ZnH₂O₂, neutral O-site vacancy in a sheet, 35 atoms/cell by r²SCAN (remark: doubtful) => electron affinity (EA) 0.9 eV
SrH2 [Fm-3m], (111) surface, 13.5 Å film by WC => theoretical direct gap E_g,dir 2.677 eV